Computed values

With PBEsol on HSE06 geometries, we obtain for a C–Zr defect pair (CN–ZrAl) in wurtzite aluminum nitride [P63mc, no. 186] (charge -1, spin 1/2, about Cs symmetry, nucleus: Al with 4 N at 1.86 to 1.91 Å, 3.01 Å from the atom with the most spin) (remark: the isotropic part lacks core polarization) an isotropic ²⁷Al hyperfine coupling a of 42.0 MHz and an axial ²⁷Al hyperfine coupling b (A∥ = a + 2b) of -0.46 MHz.
Calculations on Ir(CH2CCH2)(CO)3* → Ir(CO)3* + CH2CCH2* on CH3C-precovered Ir(111) (6.2 CH3C/nm²) (1.61 nm² cell) with r2SCAN+rVV10//rev-vdW-DF2 (remark: the same calculation in rev-vdW-DF2 missed its lab check on clean surfaces' barriers) yield a reverse activation barrier from the separately adsorbed products of 1.08 eV.
With HSE06 (partly with r2SCAN force constants) + T-matrix and Boltzmann transport, we obtain for Cu on C's site in 3C-SiC [F-43m] (charge +2, 1 unpaired electron, no free-carrier scattering, 1e20 defects/cm³) (remark: the same calculation in r2SCAN missed its lab check on dopants that give free carriers; leaves out scattering by the defect's spin or reorientation; rough, as its electronic state depends on the k-points) a mean phonon-defect scattering rate from the mass change alone (2 THz) of 0.25 ns⁻¹, a mean phonon-defect scattering rate from the mass change alone (3 THz) of 1.6 ns⁻¹, a mean phonon-defect scattering rate from the mass change alone (4 THz) of 7.1 ns⁻¹, a mean phonon-defect scattering rate from the mass change alone (6 THz) of 110 ns⁻¹, a mean phonon-defect scattering rate from the mass change alone (8 THz) of 120 ns⁻¹ and a mean phonon-defect scattering rate from the mass change alone (12 THz) of 51 ns⁻¹.
With r2SCAN on HSE06 geometries, we obtain for Ni at the Al position (NiAl) in α-alumina (charge 0, spin 1/2, about C1 symmetry, nucleus: O with 3 Al at 1.84 to 1.96 Å and 1 Ni at 2.01 Å, 2.01 Å from the atom with the most spin) (remark: in a test radical the isotropic part was over 25% off the all-electron value) an isotropic ¹⁷O hyperfine coupling a of -47.1 MHz and an axial ¹⁷O hyperfine coupling b (A∥ = a + 2b) of -13.4 MHz.
Calculations on an O atom (bonded to 2 In and 1 Zn; 2.95 Å from the defect) at an O vacancy (charge +2; the missing O was bonded to 2 In, 1 Ga and 1 Zn; nearest metals Zn at 2.0 Å, Ga at 2.5 Å, In at 2.6 Å, In at 2.7 Å and Ga at 2.8 Å) in a-InGaZnO (In:Ga:Zn = 2:1:2) with DFT-r2SCAN (remark: not checked against measurements; a learned potential made the glass; without the cell's charged background, about 0.2 eV higher per unit of positive charge; with the core hole its sign may differ) yield an initial-state O 1s binding-energy shift (relative to its element's mean in the defect-free film) of -0.27 eV and an initial-state O 1s binding-energy shift (relative to the same atom without the defect) of 0.17 eV.
With RPBE on rescaled r2SCAN geometries, we obtain for a free-standing 0.46 nm thick (010) film of RhSi [Pnma] (3 atomic layers) (remark: not checked against measurements) an excess energy over the bulk crystal (0 K) of 0.609 eV/atom and an excess energy per nominal surface area (0 K) of 1.62 J/m².
Calculations on an N atom (in C8H20N2Si; bonded to 2 C and Si) of reacted SiH2(NEt2)2 (split into C8H20N2Si (on O and Ru) and 2 × H (on Ru)) on (2×2)-O/Ru(0001) (0.25 ML, hcp hollow) (coverage 0.57 per nm²) with r2SCAN ΔSCF on r2SCAN+rVV10 geometries (remark: not checked against measurements; other products may be lower) yield a core-level N 1s binding-energy shift (relative to N bonded to 2 C and Si in gaseous SiH2(NEt2)2, after adding the adsorbate-free surface's work function) of -0.52 eV, an initial-state part of the N 1s shift (relative to N bonded to 2 C and Si in gaseous SiH2(NEt2)2, after adding the adsorbate-free surface's work function) of 1.35 eV and a final-state (screening) part of the N 1s shift (relative to N bonded to 2 C and Si in gaseous SiH2(NEt2)2, after adding the adsorbate-free surface's work function) of -1.87 eV.
With DFT-HSE06, we obtain for a Cu–N defect pair (CuZn–NO) in zincite (zinc oxide) (charge -1, spin 1/2, about C3v symmetry, nucleus: O with 3 Zn at 1.95 Å and 1 Cu at 2.04 Å, 2.04 Å from the atom with the most spin, mean of 3 alike) a principal ¹⁷O hyperfine value (smallest in size) of -5.66 MHz, a principal ¹⁷O hyperfine value (middle in size) of -6.18 MHz, a principal ¹⁷O hyperfine value (largest in size) of -20.6 MHz and a core-polarization part of the isotropic ¹⁷O hyperfine coupling of 3.47 MHz.
With DD-RSH-CAM, we obtain for Bi at the Se position (BiSe) in arsenic triselenide [C2/m, no. 12] (on the 4i site with 3 As neighbours at a mean 2.58 Å) (remark: spin-orbit coupling matters here, and is left out; this method missed its lab check) a transition level above valence band (+1/-1) of 0.43 eV and a transition level below conduction band (+1/-1) of 0.51 eV.
With ωB97M-V//ωB97X-D3(BJ), we obtain for the gas-phase dissociation Fe(iPr-amd)2⁻ → Fe(iPr-amd) + iPr-amd⁻ (iPr-amd: N,N'-diisopropylacetamidinato) (remark: not checked against measurements; a ground state's spin is unsure; more diffuse functions might bind the anion more; the ion is at best metastable) a dissociation energy at 0 K of 2.27 eV.
With LAK on r2SCAN geometries, we obtain for an In atom (bonded to 6 O at 2.11 to 2.44 Å) in amorphous oxide of In and Ga in the atomic ratio 1:1 (defect-free, quenched sample 7) (remark: such values missed their lab check, which had only other elements; a learned potential made the glass) a quadrupole coupling C_Q of ¹¹⁵In of 210 MHz.
With rev-vdW-DF2//r2SCAN+rVV10, we obtain for the reaction GeH2* → GeH* + H* (decomposition of an adsorbed fragment; the group's H moves to a surface Ge atom that is bonded to its site) bridging neighbouring atoms of two dimers in one row (Ge and Ge) on otherwise bare Ge(001)-(2×1) (2.56 nm² cell) (remark: not checked against measurements; other bonds change too; the surface rearranged as it relaxed) a reaction energy of -0.44 eV.
Calculations on the Au_Si–H complex near the Si(001)/SiO2 interface (3.6 Å into the Si from interface 1) with HISS (remark: one site in one model; one charge is only metastable; not checked against measurements) yield a transition level above valence band of Si (-1/-2) of 1.55 eV.
With LAK on r2SCAN geometries, we obtain for an In atom (bonded to 5 O at 2.03 to 2.25 Å) in a-InGaZnO (In:Ga:Zn = 5:1:6) (defect-free, quenched sample 6) (remark: such values missed their lab check, which had only other elements; a learned potential made the glass) a quadrupole coupling C_Q of ¹¹⁵In of -205 MHz.
Calculations on an O–vacancy defect pair (ON–VN) in wurtzite gallium nitride (charge +1, spin 1/2, about Cs symmetry, nucleus: N with 4 Ga at 1.94 to 1.97 Å, 1.96 Å from the atom with the most spin, mean of 2 alike) with DD-PBE0 on HSE06 geometries yield an isotropic ¹⁴N hyperfine coupling a of 8.45 MHz, an axial ¹⁴N hyperfine coupling b (A∥ = a + 2b) of 1.11 MHz, a quadrupole coupling eQVzz/h of ¹⁴N of 0.69 MHz and a net spin on the atom (in its Voronoi cell) of 0.022 electrons.
With RPBE//r2SCAN+rVV10, we obtain for the reaction O-H* + ZrI4 → O-ZrI3* + HI (first ligand exchange) on hydroxylated m-HfO2(-111) surface with 2.3 nm⁻² terminal and 2.3 nm⁻² bridging OH (1.31 nm² cell) (remark: not checked against measurements) a reaction energy (from the separated reactants to the separated products, at the best site found) of -0.20 eV.
Calculations on an In atom (bonded to 5 O; 2.58 Å from the defect) at interstitial H (charge +1; as a hydroxyl; nearest metals In at 2.6 Å, In at 2.6 Å, In at 2.7 Å, In at 2.7 Å and In at 2.8 Å) in a-InGaZnO (In:Ga:Zn = 5:1:3) with HSE06 on r2SCAN geometries (remark: such values missed their lab check, which had only other elements; a learned potential made the glass) yield a quadrupole coupling C_Q of ¹¹⁵In of 164 MHz.
Calculations on an In atom (bonded to 5 O; 3.58 Å from the defect) at an O vacancy holding one H (charge -1; as H on metal; the missing O was bonded to 3 In and 1 Zn; nearest metals In at 1.7 Å, Zn at 1.7 Å, In at 2.1 Å, In at 2.5 Å and Ga at 3.6 Å) in amorphous InGaZnO4 (a-InGaZnO4) with HSE06 on r2SCAN geometries (remark: such values missed their lab check, which had only other elements; a learned potential made the glass; it may ionize in a larger cell; metals trap two of the electrons, and in HSE06 such forms are almost never as stable as charge +1) yield a quadrupole coupling C_Q of ¹¹⁵In of 229 MHz.
With RPBE, we obtain for the TaC(100)-supported Mg_6 cluster (bare support) (unreacted with the surface) (remark: the same calculation in r2SCAN+rVV10 missed its lab check; a larger cell may hold a lower, longer shape) an energy of the heaped or upright form less the flat-lying form of 1.04 eV.
Calculations on the first transition state in the aqueous cleavage of the Hf-N bond of HfF3-NHHf(OH)3 (a cluster model of the oxidised surface of a nitride of Hf) by HF2⁻ (3 further explicit waters, etchant at 1 mol/L, a path on which the metal first binds the new group; at this point: Hf-F forms) with ωB97M-V/SMD//B3LYP-D4 yield a Hf-N Wiberg bond order (bond to the leaving group) of 0.48, an intrinsic atomic orbital charge on the central Hf of 1.89 e, an intrinsic atomic orbital charge on the leaving N of -0.98 e and a Hf-F Wiberg bond order (forming bond) of 0.05.
With DFT-r2SCAN, we obtain for an O atom (of a hydroxyl; neighbours Zn at 1.97 Å (which has 4 O), Zn at 2.13 Å (5 O), In at 2.41 Å (6 O); H at 0.972 Å; 0.97 Å from the defect) at interstitial H (charge -1; as a hydroxyl; nearest metals Zn at 2.5 Å, Zn at 2.5 Å, In at 2.7 Å, In at 2.9 Å and Zn at 3.0 Å) in amorphous oxide of In and Zn in the atomic ratio 1:2 (remark: such values missed their lab check; a learned potential made the glass; it may ionize in a larger cell; metals trap two of the electrons, and in HSE06 such forms are almost never as stable as charge +1; includes a lasting rearrangement of the glass) a quadrupole coupling C_Q of ¹⁷O of -6.01 MHz and a field-gradient asymmetry η of 0.43.
Calculations on a Mo atom (in a molecule with no bond to the surface; bonded to 4 N) of intact adsorbed Mo(NtBu)2(NMe2)2 on (101) surface of α-cristobalite SiO2 with a single-silanol density of 4.9 nm⁻² (coverage 0.61 per nm²) with HSE06 ΔSCF on r2SCAN+rVV10 geometries (remark: not checked against measurements; less sure for a transition metal in a compound) yield a core-level Mo 3d5/2 binding-energy shift (relative to Mo bonded to 4 N in gaseous Mo(NtBu)2(NMe2)2) of 0.87 eV.
With DFT-r2SCAN, we obtain for an O atom (bonded to 2 In and 1 Zn; 3.08 Å from the defect) at an O vacancy holding two H (charge 0; as two H on metals; the missing O was bonded to 2 In and 1 Ga; nearest metals In at 1.8 Å, In at 2.1 Å, Ga at 2.9 Å, In at 3.2 Å and In at 3.5 Å) in a-InGaZnO (In:Ga:Zn = 10:1:1) (remark: such values missed their lab check; a learned potential made the glass) a quadrupole coupling C_Q of ¹⁷O of 4.33 MHz and a field-gradient asymmetry η of 0.39.
Calculations on the reaction Mg(CNCH3)* + CNCH3(g) → Mg(CNCH3)2* at a top Mg atom (originally bonded to 5 Cl) on MgCl2(10-14) (1.56 nm² cell) with rev-vdW-DF2//r2SCAN+rVV10 (remark: not checked against measurements; a state may be metastable) yield a reaction energy of the ligand's uptake of -0.44 eV.